Simulation summary

DD-RSH-CAM gives Ga on Ti's site in rhombohedral BaTiO3 (space group R3m) a displacement of Ga from the lattice site in charge state +1 of 0.39 Å.